Computed values

## SeSn₃Te₂ (space group P3̄m1), 4 GPa
GGA-PBE results
lowest zone-center optical phonon frequency (negative if imaginary): 37.72 cm^-1

## zirconium vanadium silicide (ZrVSi₂) (space group Pmmm), at the lattice parameters of TiVSi₂
PET-MAD-S 1.6 (machine-learned potential) results
lowest zone-center optical phonon frequency (negative if imaginary): -129.6 cm^-1

## barium lanthanum titanium oxide (BaLaTi₂O₆) (space group Fm3̄m)
SevenNet-0 (machine-learned potential) results
lowest zone-center optical phonon frequency (negative if imaginary): -147.9 cm^-1

## SSe₃Sn₄ (space group P4/mmm)
PET-OMAD-S (machine-learned potential) results
lowest zone-center optical phonon frequency (negative if imaginary): -51.61 cm^-1

## CuZnO2 (space group R3m)
GGA-PBE results
lowest zone-center optical phonon frequency (negative if imaginary): 78.16 cm^-1

## platinum nickel silicide (PtNi₄Si₁₀) (space group R3̄m)
SevenNet-0 (machine-learned potential) results
lowest zone-center optical phonon frequency (negative if imaginary): 25.72 cm^-1

## La2Cl3I3 (space group Amm2), +1.5% uniaxial strain along [100]
PBE+D3(BJ) results
lowest zone-center optical phonon frequency (negative if imaginary): 47.63 cm^-1
average high-frequency dielectric constant: 5.032

## Ti-Cu compound TiCu (space group P6̄m2), under biaxial strain of -2.4% in the (0001) plane, other dimensions fixed
MACE-MPA-0 (machine-learned potential) results
lowest zone-center optical phonon frequency (negative if imaginary): 116.9 cm^-1

## potassium sodium zinc fluoride (KNaZn₂F₆) (space group Fm3̄m), 3 GPa
GGA-PBE results
lowest zone-center optical phonon frequency (negative if imaginary): -105.8 cm^-1

## magnesium cadmium zinc oxide (Mg₂CdZnO₄) (space group P4/mmm), under biaxial strain of -1.5% in the (001) plane
DFT-LDA results
lowest zone-center optical phonon frequency (negative if imaginary): 100.1 cm^-1

## BrMg₂P (space group P6̄m2)
MACE-MPA-0+D3(BJ) (machine-learned potential) results
lowest zone-center optical phonon frequency (negative if imaginary): 76.26 cm^-1

## VC2 (space group P6/mmm), on the lattice of VB2
MACE-MPA-0 (machine-learned potential) results
lowest zone-center optical phonon frequency (negative if imaginary): -409.6 cm^-1

## titanium disulphide (space group P3̄m1), under biaxial strain of -3% in the (0001) plane
DFT-LDA results
lowest zone-center optical phonon frequency (negative if imaginary): 209.1 cm^-1

## cubic lead(II) zirconate
SevenNet-0 (machine-learned potential) results
lowest zone-center optical phonon frequency (negative if imaginary): -136.6 cm^-1

## InS (space group C2/m), +1% biaxial strain in the (001) plane
PBE+D3(BJ) results
lowest zone-center optical phonon frequency (negative if imaginary): 49.72 cm^-1

## GaAlSb2 (space group P3m1), -3% biaxial strain in the (11-20) plane
GGA-PBE results
lowest zone-center optical phonon frequency (negative if imaginary): 34.23 cm^-1

## Co₆Ge₂Si (space group P6̄)
PET-OMat-S (machine-learned potential) results
lowest zone-center optical phonon frequency (negative if imaginary): 86.01 cm^-1

## cadmium mercury sulfide (Cd₄HgS₅) (space group Imm2)
PET-MAD-S 1.6+D3(BJ) (machine-learned potential) results
lowest zone-center optical phonon frequency (negative if imaginary): 21.34 cm^-1

## half-Heusler LuNiSb (space group F4̄3m), under biaxial strain of +2.4% in the (111) plane
GGA-PBEsol results
lowest zone-center optical phonon frequency (negative if imaginary): 151.1 cm^-1

## trigonal barium silicide (space group P3̄m1), under biaxial strain of -3% in the (0001) plane
GGA-PBE results
lowest zone-center optical phonon frequency (negative if imaginary): 135.8 cm^-1

## Hg₃S₂Se (space group P3m1), 2 GPa
Stillinger-Weber (force field) results
lowest zone-center optical phonon frequency (negative if imaginary): 42.03 cm^-1

## β-indium(II) selenide
r2SCAN+D3(BJ) results
lowest zone-center optical phonon frequency (negative if imaginary): 17.57 cm^-1

## manganous sulfide (space group P6₃/mmc)
CHGNet 0.3.0 (machine-learned potential) results
remark: not the ground state
lowest zone-center optical phonon frequency (negative if imaginary): -74.24 cm^-1

## scandium sesquioxide (space group R3̄c), uniaxial [11̄00] strain of -3%
r²SCAN results
lowest zone-center optical phonon frequency (negative if imaginary): 207.7 cm^-1